Calculated properties

transition-state theory on r2SCAN+rVV10 run on a-SiO₂ slab with 4.1 surface OH per nm², reaction [C11H19O2]* + HfCl4 → Cl* + [C11H19O2]HfCl3 at a full inhibitor layer of 2,2,6,6-tetramethyl-3,5-heptanedione (enol) (bound by Hthd + OH* → C11H19O2* + H2O; 1.4 per nm²), lateral cell area 1.45 nm², under 10 Pa of gas (remark: not checked against measurements; an unconfirmed saddle; one patch of a glass that a learned potential made; the reference layer relaxed to a lower form; the slab has a lower form; with estimated vibrations) finished: log10(net TOF / s⁻¹) at 150 °C, without competing reactions = -16.9, log10(net TOF / s⁻¹) at 250 °C, without competing reactions = -13.9, log10(net TOF / s⁻¹) at 350 °C, without competing reactions = -11.8
transition-state theory on HSE06-D3(BJ)//r2SCAN+rVV10 run on NH₂/NH-terminated amorphous Si₃N₄ (4.3 NH₂/nm², 4.3 NH/nm²), reaction Mo(cht)(CO)3 → Mo(cht)(CO)2* + CO (Mo(cht)(CO)3 = tricarbonyl(cycloheptatriene)molybdenum) at a full inhibitor layer of butanal (bound by butanal → C4H8O*; 0.9 per nm²), lateral cell area 1.16 nm², under 10 Pa of gas (remark: not checked against measurements; an unconfirmed saddle; its edge-sharing tetrahedra may be unusually reactive; one patch of a glass that a learned potential made; the slab has a lower form; with estimated vibrations) finished: log10(net TOF / s⁻¹) at 150 °C, without competing reactions = -7.8, log10(net TOF / s⁻¹) at 250 °C, without competing reactions = -6.6, log10(net TOF / s⁻¹) at 350 °C, without competing reactions = -5.8